DFT results

pristine W(110), reacted HF (split into F (on W) and H (on W)), surface concentration Γ = 0.88 nm⁻² / r²SCAN on r²SCAN+rVV10 geometries (remark: other products may be lower) / Φ (with adsorbate): 4.86 eV
Zn7Ru9Sb8 (Fm-3m, cubic), after r2SCAN structural relaxation / HSE06 + Boltzmann transport with a constant mean free path (remark: the same calculation in r2SCAN missed its lab check; the mean Hall coefficient's sign depends on the scattering that is assumed) / 1/(e·abs(mean RH)) at 295 K: 2.23 ×10²² cm⁻³ / μH(295 K) per nm of mean free path: 0.652 cm2/V·s
polar orthorhombic (Pca21) Hf0.5Zr0.5O2 with Ce on 6.25% of the cation sites, (001) film at -2% biaxial strain, one quasi-random Hf15Zr15Ce2O64 cell, uniform polarization reversal with the polar and spacer layers swapping roles / LDA (remark: the same calculation in r2SCAN+rVV10 missed its lab check; real films switch at far lower fields) / forward intrinsic coercive field (maximum-slope estimate from the switching path): 11.4 MV/cm / theoretical intrinsic coercivity from the steepest slope of the polarization-reversal path, backward: 11.3 MV/cm
the gas-phase silylation SiH(CH3)3 + SiH4 → CH3Si(CH3)2SiH3 + H2 / ωB97M-V//ωB97X-D3(BJ) (remark: not checked against measurements) / ΔH‡(298 K) relative to separated reactants on the singlet surface: 305.0 kJ mol⁻¹
S solute at the bcc Mo Σ3 (110) twist boundary, replacing Mo, 1.19 solute atoms per nm² / r²SCAN + Landauer transport (remark: this method missed its lab check on pure metals' clean boundaries; may not be converged) / change in specific resistance relative to the clean grain boundary: 0.191 fΩ m² / areal resistance: 0.951 fΩ m² / R̄: 52.4 % / Landauer conductance divided by cross-sectional area: 0.5506 ×10¹⁵ S/m²
Si(100)-(2×1), with one Cl on each dimer atom, etch step Cl2(g) → Cl (on a further Si) + Cl (on a further Si), with the surface's Si-Si parted (the first reaction of Cl2 near the C-Si back bond of (*Si)2CCl2; once the site has reacted with 1 Cl2; C in place of the reacting Si atom), 1.18 nm² cell / r²SCAN+rVV10 (remark: not checked against measurements; includes the strain of a crowded layer) / reactant adsorption energy (negative if bound): -0.22 eV / product energy minus the sum of the isolated reactant energies: -1.68 eV
gas-phase reaction ZrF3Cl → ZrF3 + Cl / PBE0-D3(BJ) / r(Zr-Cl), leaving ligand, reactant geometry: 2.342 angstrom / overall Wiberg-Mayer bond order between the leaving ligand and the rest of the complex: 0.98 / relaxed force constant of the breaking bond: 240 N/m / q_Bader(leaving ligand) in the reactant: -0.63 e / non-ZPE-corrected dissociation energy to fragments in their unrelaxed geometries: 517 kJ mol⁻¹
amorphous oxide of In and Zn in the atomic ratio 1:1, 36 Zn atoms, pristine structure from quench run 4 / HSE06 on r²SCAN geometries (remark: such values missed their lab check; a learned potential made the glass) / average absolute nuclear quadrupole coupling constant C_Q of ⁶⁷Zn across all sites: 22.1 MHz / mean abs(C_Q) of ⁶⁷Zn (32 sites, Zn–O CN = 4): 22.3 MHz / mean abs(C_Q) of ⁶⁷Zn (4 sites, Zn–O CN = 5): 20.7 MHz
wurtzite AlN, As_Al defect, 1×10²⁰ cm⁻³ defects in the -2 charge state, As displaced from the lattice site on relaxation, without phonon–carrier scattering / HSE06 (partly with r²SCAN force constants) + T-matrix and Boltzmann transport (remark: the same calculation in r2SCAN missed its lab check on dopants that give free carriers; the defect's scattering is probably a little low; from a small supercell, whose images affect the defect strongly) / mean phonon relaxation rate due to defect scattering at 2 THz: 6.7 ns⁻¹ / mean phonon relaxation rate due to defect scattering at 3 THz: 240 ns⁻¹ / mean phonon relaxation rate due to defect scattering at 4 THz: 120 ns⁻¹ / mean phonon relaxation rate due to defect scattering at 6 THz: 220 ns⁻¹ / mean phonon relaxation rate due to defect scattering at 8 THz: 200 ns⁻¹ / mean phonon relaxation rate due to defect scattering at 12 THz: 180 ns⁻¹
amorphous In-Ga oxide (In:Ga = 1:1), Ga atom (bonded to 5 O; 2.50 Å from the defect) at interstitial H (charge -1; as a hydroxyl; nearest metals Ga at 2.5 Å, Ga at 2.5 Å, Ga at 2.5 Å, In at 2.5 Å and Ga at 3.1 Å) / LAK on r²SCAN geometries (remark: such values missed their lab check; a learned potential made the glass; metals trap two of the electrons, and in HSE06 such forms are almost never as stable as charge +1; includes a lasting rearrangement of the glass) / C_Q(⁷¹Ga): 13.6 MHz
bixbyite-type In2O3(111) with 6.8 HBr per nm² adsorbed on the clean surface, cell area 1.78 nm² / r²SCAN+rVV10 (remark: a rebuilt layer, which a real surface needn't reach) / Q_Bader (mean) of added Br bound to 1 In: -0.54 e / mean bonded Br-In interatomic distance, added Br attached to 1 In: 2.509 angstrom
the third intermediate in the aqueous cleavage of the Si-N bond of Si(NH2)F2-NHSiH3 (a cluster model of silicon nitride) by acid hydrolysis with H3O⁺, 3 further explicit waters, etchant at 1 mol/L, associative path; at this point: adduct / ωB97M-V/SMD//B3LYP-D4 / Si-N Wiberg bond order (bond to the leaving group): 0.50 / intrinsic atomic orbital partial charge on the central silicon atom: 1.95 e / IAO charge on the leaving N: -0.95 e / WBI of the newly formed Si–O bond: 0.80
the aqueous oxidation of the Ge-Ge bond of GeHF2-GeH3 (a cluster model of germanium) by peracetic acid, 3 further explicit waters, etchant at 1 mol/L, multistep oxidation / PBE0-D3(BJ)/SMD//B3LYP-D4 (remark: this method missed its lab check; the change with temperature is unreliable; ωB97M-V's barriers for Ge and SiGe are far above those from measured etch rates) / decadic logarithm of the Eyring–Polanyi rate per bond in s⁻¹ at 80 °C with etchant at 1 mol dm⁻³: -3.1
(110)-oriented rutile TiO2 with a bare surface, reaction Ti(CH3COO)4* + 4 H* (on O) → Ti vacancy holding 4 H + Ti(CH3COO)4(g) at a top Ti atom (originally bonded to 5 O), cell area 1.15 nm² / rev-vdW-DF2//r²SCAN+rVV10 (remark: not checked against measurements; a state may be metastable; crowded by its periodic images; sensitive to the slab's thickness) / desorption energy (E_des) of the etch product: 2.67 eV
Co native oxide surface model: wurtzite CoO(0001), 5.7 OH/nm², all bridging, tetraisopropoxohafnium adsorbed, supercell area of 1.40 nm² / transition-state theory on r²SCAN+rVV10 (remark: not checked against measurements; includes a rearrangement of the surface) / Arrhenius activation energy for molecular desorption (250 °C): 2.96 eV / log10 of the pre-exponential for desorption of the adsorbed molecule without reaction, in s⁻¹, at 250 °C: 22.3 / log10 k_des (k_des in s⁻¹) for desorption of the intact molecule at 150 °C: -13.0 / log10 k_des (k_des in s⁻¹) for desorption of the intact molecule at 250 °C: -6.2 / log10 k_des (k_des in s⁻¹) for desorption of the intact molecule at 350 °C: -1.6 / log10 k_des (k_des in s⁻¹) for desorption of the intact molecule at 450 °C: 1.6
splitting of Al(CH3O)I* into AlI* and CH3O* on the Al3Ta(110) surface with aluminum as the outermost layer / harmonic transition-state theory on r²SCAN+rVV10//rev-vdW-DF2 (remark: the same calculation in rev-vdW-DF2 missed its lab check on barriers; the saddle has no imaginary mode on a rigid slab) / base-10 logarithm of the forward reaction rate constant in s⁻¹ at 200 °C: 4.5 / base-10 logarithm of the forward reaction rate constant in s⁻¹ at 300 °C: 5.9 / base-10 logarithm of the forward reaction rate constant in s⁻¹ at 400 °C: 6.9
2H-MoS2, Ta_i defect / HSE06 (remark: a lower state may be missing; a charge may not be stable; a further charge may be stable; this method missed its lab check) / highest thermodynamically stable charge state: 3 e
a-InGaZnO4, Ga atom (bonded to 4 O; 3.38 Å from the defect) at interstitial H (charge +1; as a hydroxyl; nearest metals Ga at 2.3 Å, Zn at 2.4 Å, Zn at 2.6 Å, In at 2.8 Å and In at 2.8 Å) / LAK on r²SCAN geometries (remark: such values missed their lab check; a learned potential made the glass; includes a lasting rearrangement of the glass; the sign means little, as η is near 1) / C_Q(⁷¹Ga): -17.0 MHz
Cu (Fm-3m, cubic), Al impurity on the (111) surface, unreconstructed stepped (332) surface, 11.7 Å wide terraces, close-packed B steps with triangular microfacets, one step-edge Cu replaced by Al every 7.6 Å along the edge / PBEsol / height relative to the unrelaxed step edge: -0.07 angstrom / lateral position relative to the bulk-terminated step edge (lower-terrace side positive): -0.06 angstrom / minimum Al-Cu distance: 2.51 angstrom
isolated neutral K–Sn atom pair, screened-to-unscreened ratio of the internuclear potential, for the lowest state found / scalar-relativistic r²SCAN (remark: not checked against measurements) / screening function χ at an internuclear separation of 2 Å: 0.000618 / screening function χ at an internuclear separation of 2.2 Å: 0.000297 / screening function χ at an internuclear separation of 2.4 Å: 4.02e-05 / screening function χ at an internuclear separation of 2.6 Å: -0.000137 / screening function χ at an internuclear separation of 2.8 Å: -0.000253
amorphous Si3N4 with 4.3 NH2 and 4.3 NH per nm², Ge2H6 adsorbed, 1.16 nm² cell / transition-state theory on rev-vdW-DF2//r²SCAN+rVV10 (remark: not checked against measurements; one patch of a glass that a learned potential made; the slab has a lower form) / log10 k_des (k_des in s⁻¹) for desorption of the intact molecule at 150 °C: 12.4
B3 AlP, N_P defect, neutral, defect concentration 1 × 10²⁰ cm⁻³ / HSE06 (partly with r²SCAN force constants) + T-matrix and Boltzmann transport (remark: the same calculation in r2SCAN missed its lab check) / lattice thermal conductivity κL at 200 K: 115 W m⁻¹ K⁻¹ / lattice thermal conductivity κL at 400 K: 53.9 W m⁻¹ K⁻¹ / lattice thermal conductivity κL at 600 K: 35.7 W m⁻¹ K⁻¹
bare monoclinic HfO2(-111), surface O atom (bonded to 2 Hf, and to C of the adsorbate; level with the adsorbate-free surface's top heavy atom) beside intact adsorbed HCOOH, coverage 0.76 per nm² / PBEsol ΔSCF on r²SCAN+rVV10 geometries (remark: its lab check passed, but had no case like this; at best metastable, as a reacted form is lower) / O 1s XPS binding energy referred to the vacuum level of the surface before adsorption and calibrated to a single measured peak: 536.80 eV / O 1s core-level shift with respect to the substrate line: 1.15 eV
S substituting for Si at the coincidence interface of Pnma NiSi(010) with two sheets of graphene, interfacial area of 1.13 nm² per solute, 4:21 surface-cell matching, rotated 12.6°, strains of 2.4% and 1% applied to the graphene / r²SCAN+rVV10 (remark: not checked against measurements; an idealized interface, with no sites tried inside the graphene) / energy to move a solute from a substitutional site in bulk NiSi to the NiSi fracture surface (negative if bound): -2.19 eV